1. CaPb(BO3)2 (space group R-3): HSE06+D3 calculated E_gap 4.0 eV
2. lanthanum oxytelluride (space group I4/mmm), (1 0 3) face: DFT-r2SCAN ionization potential (IP) 3.6 eV
3. AlN: AlN with 2 Ge added, and 2 Al and 1 N removed, in charge state +1, structure 05bc81: PBEsol energy referenced to the starting point -1.16 eV
4. GdGaGe (space group P-6m2), face: (0 0 1): r2SCAN, with faces that a learned potential relaxed and DFT didn't formation energy of a 5 nm nanoparticle from MLIP-relaxed slabs (no DFT relaxation) -0.547 eV per atom